Simulation summary

- Mg on Ga's site with added H near the interface of Si3N4 on the polar faces of GaN, 3.2 Å into the GaN from interface 1, the Ga face, (0001), of GaN against Si3N4: HSE06 hybrid DFT (remark: one site in one model; its depth differs with its charge; not checked against measurements) passivation energy referenced to molecular H2 (negative = exothermic, E_F at mid-gap of GaN) -1.42 eV
- reaction PtF6(g) + 6 CH3CH2I(g) + 3 H2(g) → Pt(s) + 6 C2H4(g) + 6 HF(g) + 6 HI(g): CCSD(T) with measured sublimation enthalpies ΔH_r at 298 K -6.01 eV
- the reaction Ru(CO)2* → Ru(CO)* + CO* on Al/Ru-terminated RuAl(110): RPBE//rev-vdW-DF2 intrinsic activation energy of the surface step, from the adsorbed reactant 0.19 eV
- alpha-GaN, boron substituting for gallium paired with sulfur substituting for nitrogen, charge +1, Cs symmetry, local vibrational mode: the 8th highest of 8, mostly of atoms other than the defect's B, in a phonon gap: r2SCAN meta-GGA (remark: its lab check passed, but had no case like this) harmonic frequency shift Δω for ³⁴S substituting for one ³²S at a distance of 2.09 Å from the defect's boron -8.4 1/cm
- (0001)-oriented β-Si3N4 with 6.0 OH and 6.0 NH surface species per nm², band of the bend of OH bonded to Si (3 modes per cell) at the reacting site before the step O-H* + HfCl4 → O-HfCl3* + HCl, computational cell 1.5 nm² in area: HSE06-D3(BJ) (remark: not checked against measurements) IR intensity per cell from the dynamic dipole normal to the surface 86 km/mol
- otherwise H-saturated Ge(110), reaction Si2H5* + H* → SiH2* + SiH4(g) (elimination from an adsorbed fragment; the group's SiH3 leaves with the other site's H) at two bonded surface atoms (Ge-Si2H5 and Ge-H), slab model with a 1.36 nm² lateral cell: rev-vdW-DF2//r²SCAN+rVV10 (remark: not checked against measurements) energy barrier 1.96 eV
- α-quartz SiO2, hafnium substituting for silicon paired with tin substituting for silicon, charge +1, spin 1/2, about C1 symmetry, nucleus: Si with 4 O at 1.61 to 1.62 Å, 4.74 Å from the atom with the most spin: DD-PBE0 on HSE06 geometries net unpaired spin inside the atomic Voronoi polyhedron 0.000 electrons
- Ga2O3 in the amorphous phase, O atom (bonded to 3 Ga at 1.83 to 2.00 Å) (the lower in coupling of 2 such), non-defective cell, melt-quench realization 7: LAK on r²SCAN geometries (remark: such values missed their lab check; a learned potential made the glass; the sign means little, as η is near 1) nuclear quadrupole coupling constant C_Q of ¹⁷O -3.86 MHz
- initially clean (010) facet of α-phase MoO3 with HCl adsorbed to a surface density of 5.4 × 10¹⁴ molecules/cm², periodic surface cell, 1.29 nm² in area: rev-vdW-DF2//r²SCAN+rVV10 (remark: a rebuilt layer, which a real surface needn't reach; the slab may be too thin) surface-modification-induced change in vacuum level relative to the electrostatic potential at the slab center -0.44 eV
- pristine monoclinic ZrO2(-111), Zr atom (bonded to 4 N, and to 2 O of the surface) of intact adsorbed Zr(NMe2)4, coverage = 0.75/nm2: r²SCAN ΔSCF on r²SCAN+rVV10 geometries (remark: its lab check passed, but had no case like this; at best metastable, as a reacted form is lower; less sure for a transition metal in a compound) Zr 3d5/2 core-level shift with respect to the substrate line -1.08 eV, Zr 3d5/2 core-level shift excluding final-state screening, relative to the same line of the substrate -1.04 eV, final-state contribution to the Zr 3d5/2 core-level shift relative to the substrate peak -0.04 eV
- polar orthorhombic (Pca21) HfO2 with Mg on 3.12% of the cation sites, compensating vacancies on 1.56% of the O sites and uncompensated vacancies on 3.12% of the O sites, stress-free, one quasi-random Hf31MgO61 cell: DFT (PBEsol) (remark: not checked against measurements) ⟨ε^S⟩, static relative permittivity 22.3, average high-frequency dielectric constant ε_∞ 5.45, static dielectric constant along the long a axis at fixed strain 19.9, static dielectric constant along b at fixed strain 24.0, ε_c at fixed strain (static, polar axis) 23.1
- interstitial Cl near the interface of HfO2/SiO2 on Si(001) (model 2), 1.7 Å into the amorphous SiO2 from interface 4, the lower (001) face of Si against SiO2, bonded to 1 Si at charge +1, bonded to 1 Hf + 1 Si at charge -1, Fermi level at the VBM of Si, against Cl2 molecules: HISS (remark: one site in one model; its rebonding leaves an atom further out short of a bond; not checked against measurements) ΔE_f, charge state 0 -0.67 eV
- amorphous Ga-Zn oxide (Ga:Zn = 1:2), O atom (of a hydroxyl; neighbours Ga at 1.88 Å (which has 4 O), Zn at 1.96 Å (4 O); H at 0.993 Å; 0.99 Å from the defect) at interstitial H (charge +1; as a hydroxyl; nearest metals Zn at 2.4 Å, Ga at 2.4 Å, Zn at 2.5 Å, Zn at 2.7 Å and Ga at 2.9 Å), 1 eV broadening, energy scale calibrated to ZnO's measured peak: LAK with a full core hole on r²SCAN geometries (remark: such values missed their lab check; a learned potential made the glass) X-ray absorption onset E_onset at the O K edge (0.25 Mb criterion) 533.86 eV, E_centroid (O K-edge XAS, 528–548 eV) 539.74 eV, O K-edge NEXAFS peak position (1st of 2) 536.0 eV, E_peak (O K-edge XAS, 2nd of 2 peaks) 538.7 eV
- Mo-Al compound Mo3Al (Pm-3n), Ar trapped at a vacancy of Al: PBEsol on rescaled r²SCAN geometries (remark: not checked against measurements) log10 of the vacancy concentration per host atom required to trap 50% of the Ar at 100 °C -84.1, log10 of the vacancy concentration per host atom required to trap 50% of the Ar at 400 °C -47.3, log10 of the vacancy concentration per host atom required to trap 50% of the Ar at 800 °C -30.2
- La2O3(0001) (hexagonal), starting from the bare surface, with 0.8 O per square nanometre exchanged for 2 Br apiece, reaction O(surface) + 2 HBr(g) → 2 Br(surface) + H2O(g), periodic surface cell, 1.20 nm² in area: rev-vdW-DF2//r²SCAN+rVV10 (remark: not checked against measurements) average ΔE of reaction over the coverage range from zero to the present coverage -2.42 eV
- corundum (Al2O3), silver at an interstitial site, most stable configuration of each charge state: HSE06 hybrid DFT (remark: the same atoms are lower as another defect; the supercell may bias an open shell's anisotropy; not checked against measurements) defect level E(+3/+2) − E_v, hydrostatic strain with ΔV/V₀ = -1.5% 0.980 eV, defect level E(+3/+2) − E_v, hydrostatic strain with ΔV/V₀ = +1.5% 1.064 eV, Fermi level above E_V at which the stable charge state changes between +3 and +2, with -2% biaxial strain in the (001) plane 0.915 eV, Fermi level above E_V at which the stable charge state changes between +3 and +2, with +2% biaxial strain in the (001) plane 0.908 eV, (+3/+2) charge transition level above the VBM at -1% strain under uniaxial stress along [100], most favorable defect orientation 0.988 eV, (+3/+2) charge transition level above the VBM at +1% strain under uniaxial stress along [100], most favorable defect orientation 0.977 eV